First-principles data

crystal, space group, case, functional, remark, result, experiment
rhombohedral Ta5Mo2, R-3m, -, EV93, -, mean density of states in a window of roughly ±0.2 eV centred on EF 0.965 states/eV per atom, -
MnGe4S5, I4, spins alternating (110) planes, HSE06 hybrid DFT, -, net magnetic moment μ 0.00 μB/atom, -
triclinic InCrBF6, P1, spins up-up-down, DFT (PBEsol), -, largest atomic spin magnetic moment 3.573 μB; energy relative to the ferromagnetically initialized state -0.075 meV per Cr atom, -
monoclinic Ga2S3, Cc, -, HSEsol, -, theoretical energy band gap 2.88 eV, band gap = 3.2 eV
orthorhombic Ag3Cu3Ga2, Pmmm, -, PET-OMat-S (machine-learned potential), -, lowest q = 0 optical phonon frequency ν_opt (minus sign if imaginary) 49.90 cm^-1, -
monoclinic Sb2RuFeO6, Cm, -, MACE-MPA-0 (machine-learned potential), doubtful: it relaxed to a cell whose proportions differ from the given one's by over 8%, bulk modulus K 72 GPa, -
tetragonal Al4MnPd5, P4/mmm, -, r2SCAN meta-GGA, not the ground state, net magnetic moment μ 0.45 μB/atom, -
monoclinic C8H2Cl4O4, C2/m, on the lattice of C8H2Br4O4, HSE06+D3(BJ), -, theoretical energy band gap 4.61 eV, -
tetragonal ZnPb4Se4Te, I4mm, -, PET-OMat-S (machine-learned potential), -, lowest q = 0 optical phonon frequency ν_opt (minus sign if imaginary) -116.6 cm^-1, -
monoclinic ordered Sn0.5Ge0.5Se0.25Te0.75, Cm, -, DFT (PBEsol), -, theoretical energy band gap 0.23 eV, -
hexagonal TiAuGa, P-6m2, -, PET-MAD-S 1.6 (machine-learned potential), doubtful: it relaxed to a cell whose proportions differ from the given one's by over 8%, Voigt–Reuss–Hill shear modulus 49.35 GPa; polycrystalline Young's modulus (Hill) 131.3 GPa; stiffness matrix element C11 226.3 GPa; stiffness matrix element C12 133.9 GPa; stiffness matrix element C13 95.24 GPa; stiffness matrix element C33 132.2 GPa, -
orthorhombic Ir3Fe3Ni, Cmcm, -, TM, -, net magnetic moment μ 0.00 μB/atom, -